[r²SCAN] ordered In₀.₅Ga₀.₅P (#156), -3% biaxial strain parallel to (0001): volume = 21.9 A^3/atom
[GGA-PBE] Co2Si-type Ni₂Ge, -1.5% biaxial strain parallel to (001): cell length a = 5.079 Å, b-axis length = 3.778 Å, c = 7.386 Å, mass density = 8.905 g cm⁻³, average nearest-neighbour interatomic distance = 2.380 Å, shortest Ni–X distance (X in the first shell) = 2.369 Å